Computed values

According to DFT-r2SCAN, Ba₆Bi₃N₂ in I4/mmm has a c33 of 44.71 GPa, a c44 of 9.96 GPa, a Hill-averaged Poisson ratio of 0.354, a vL (polycrystal) of 2.685 km s⁻¹, a polycrystalline transverse sound velocity of 1.277 km s⁻¹ and a Debye temperature (elastic) of 127.5 K.
According to DFT-PBEsol, CrNi2Al3 in P4/mmm (remark: not the ground state) has a computed electronic band gap of 0.00 eV.
At the DFT-PBEsol level, Y₄CuZnGa₂ in R3̄m shows an average DOS within approximately ±0.2 eV of the Fermi level of 0.815 states/eV per atom.
At the GW (G0W0@r²SCAN) level, CaGe₄O₉ in C2 (-0.5% biaxial strain in the (010) plane) shows a computed smallest valence-to-conduction band gap at the same k-point of 5.825 eV.
Experimentally, unstrained Sb2Se3 (Pnma) has a smallest direct gap of 1.22 eV. At the DD-RSH-CAM level, antimonselite (antimony(III) selenide) (+3% shear strain between [001] and [010]) shows a computed smallest valence-to-conduction band gap at the same k-point of 1.355 eV.
At the r²SCAN+rVV10 level, InFeRh4Al2 in P4/mmm (remark: not the ground state) shows a formation energy from the elements of -0.72 eV/atom.
At the DFT-r2SCAN level, ilmenite-type magnesium metasilicate (-4.5% uniaxial strain along [1-100], other dimensions held) shows a CBM effective mass of 0.42 m_0.
At the MACE-MPA-0 (machine-learned potential) level, Zr₃GaC in Cmcm shows a K0 of 130 GPa.